compound & symmetry & method & result \\
\hline
orthorhombic Ba$_2$CeInS$_5$ & Cmc2$_1$ & r2SCAN+rVV10 & closest In–S contact distance 2.41 Å; closest Ce–S contact distance 2.75 Å; closest Ba–S contact distance 3.15 Å \\
tetragonal Ba$_3$SnTe$_4$ & P4/mmm & r2SCAN+rVV10 & principal EFG component V$_{zz}$ at the Sn site -2.73 ×10²¹ V/m²; tin electric field gradient (EFG) asymmetry parameter 0.00 \\
orthorhombic C$_6$H$_4$N$_2$O$_5$ & P2$_1$2$_1$2$_1$ & HSE06 hybrid DFT & computed band gap 3.13 eV \\
monoclinic Ca$_2$YNbO$_6$ & P2$_1$/c & r2SCAN meta-GGA & m$_h$* (9° from c*) 2.1 m_e; hole effective mass along the b axis 8.0 m_e; effective hole mass along a direction 9° from the a axis 11 m_e \\
C2H8CdCl3N & P21/c & r2SCAN+rVV10 & distance to the convex hull 62 meV atom⁻¹; cohesive energy 3.54 eV atom⁻¹; crystal density 2.41 g/cm^3 \\
rhombohedral Ca$_3$Rh$_2$ & R-3 & r2SCAN meta-GGA & L* (CIELAB colour) 75; a* value 0.00; yellowness (b*) 2; CIELAB chroma 2 \\
Ti2NiN & Cmcm & r2SCAN meta-GGA & N quadrupolar coupling constant C$_Q$ (absolute value) 0.109 MHz; highest ν$_{NQR}$(N) 0.084 MHz \\
KIn4I5 & I4/m & HSE06 hybrid DFT & computed E$_g$^dir 2.06 eV; bandgap calculated with spin–orbit coupling (SOC) 2.00 eV; computed smallest direct gap including spin–orbit coupling (SOC) 2.00 eV \\
orthorhombic CuAgAu$_4$ & Cmmm & r2SCAN meta-GGA & average Cu Bader charge 0.41 e; average Ag Bader charge 0.28 e; average Au Bader charge -0.17 e \\
Nd3N2SeBr & Pnma & r2SCAN+rVV10 & average Nd Bader charge 1.86 e; average N Bader charge -1.71 e; average Se Bader charge -1.36 e; average Br Bader charge -0.81 e \\
orthorhombic Ca$_3$Rh$_2$Ga$_9$ & Immm & r2SCAN meta-GGA & number of 4d electrons per rhodium atom in filled states 8.5; occupied Rh 4d band centre relative to E$_F$ -2.35 eV; number of 4s electrons per gallium atom in filled states 1.1; occupied Ga 4s band centre relative to E$_F$ -6.73 eV; number of 4p electrons per gallium atom in filled states 2.4; occupied Ga 4p band centre relative to E$_F$ -3.18 eV \\
orthorhombic TaNbGe & Pnma & r2SCAN meta-GGA & principal EFG component V$_{zz}$ at the Ta site -13.4 ×10²¹ V/m²; tantalum electric field gradient (EFG) asymmetry parameter 0.67; Ta quadrupolar coupling constant C$_Q$ (absolute value) 1023 MHz; highest ν$_{NQR}$(Ta) 209 MHz; principal EFG component V$_{zz}$ at the Nb site 3.47 ×10²¹ V/m²; niobium electric field gradient (EFG) asymmetry parameter 0.84 \\